Simulation summary

[PET-MAD-S 1.6 (machine-learned potential)] orthorhombic SnGeSi2O8 [Imm2]: cell volume per atom = 9.3 Å³/atom